First-principles data

PBEsol run on Li2Ba7Sn2P12O40 in P-1, No. 2 finished: lowest Γ-point phonon frequency excluding acoustic modes (imaginary reported as negative) = 34.79 cm⁻¹, orientationally averaged electronic relative permittivity ε_r,∞ = 3.002, orientationally averaged refractive index in the long-wavelength limit = 1.733
PET-OMAD-S (machine-learned potential) run on MgPb3TeSe3 in Pm, No. 6 finished: bulk modulus B_0 = 37 GPa